r2SCAN+rVV10 run on otherwise clean Si(001)-(2×1) surface, band of the Ge-H stretch of GeH bonded to Ge and two Si (one mode per cell) at the reacting site before the step Cl* + H* → HCl(g) (at the two atoms of one dimer (Ge-Cl and Ge-H)), lateral cell size 2.4 nm² finished: harmonic wavenumber = 2097 cm-1, anharmonic wavenumber (Morse estimate) = 2017 cm-1, harmonic wavenumber with D in place of H = 1493 cm-1
rev-vdW-DF2 run on hydroxylated α-cristobalite SiO2(101) (single silanols, 4.9 OH/nm²), band of the antisymmetric Ru-C stretch of CH bonded to two C and Ru (one mode per cell) at the reacting site after the step O-H* + RuCp2 → O-Ru(C5H5)* + CpH, lateral cell size 1.6 nm² (remark: such values missed their lab check in r2SCAN+rVV10; the product may have lower forms) finished: harmonic wavenumber = 466 cm-1